Computed values

We ran harmonic transition-state theory on rev-vdW-DF2 on the Langmuir–Hinshelwood reaction between Al(CH3CH(CH2)CH3)2* and NiCl2* yielding Al(CH3CH(CH2)CH3)2Cl* and NiCl* on the Al/Ni-terminated NiAl(110) slab (remark: this method missed its lab check on barriers; the saddle has no imaginary mode on a rigid slab) and found that its common logarithm of the rate constant of the forward reaction in s⁻¹ per site, at 200 °C and unit coverages is 7.7, its common logarithm of the rate constant of the forward reaction in s⁻¹ per site, at 300 °C and unit coverages is 8.5, its common logarithm of the rate constant of the forward reaction in s⁻¹ per site, at 400 °C and unit coverages is 9.1 and its log10 of the site-normalized backward rate constant in s⁻¹ at unit coverages, 300 °C is 9.0.
We ran r2SCAN + Landauer transport on substitutional Co on Ru sites at the Σ3 (112)[1-10] STGB in CsCl-structured RuAl (number of solute atoms per unit GB area = 4.59 nm⁻²) (remark: this method missed its lab check on pure metals' clean boundaries; the solute changed the boundary's structure; what a magnetic solute adds depends strongly on the functional; may not be converged) and found that its change in specific resistance relative to the clean grain boundary is 0.756 fΩ m², its area-specific resistance is 1.41 fΩ m², its mean electron reflection probability is 65.9 % and its G/A (Landauer) is 0.4667 ×10¹⁵ S/m².